Calculated properties

formula	system	theory	remark	min. O-Al bond distance [angstrom]	longest O–Al bond [angstrom]
Al₂O₃ (amorphous, 7.2 surface F per nm²)	surface O atom (bonded to 3 Al; 3.7 Å below the adsorbate-free surface's top heavy atom) beside reacted GaMe3 (split into C2H6Ga (on F) and CH3 (on Al)), coverage 0.90 per nm²	r2SCAN+rVV10	one small patch, and a learned potential made the glass; the surface is metastable, as it has a lower form; other products may be lower	1.79	1.85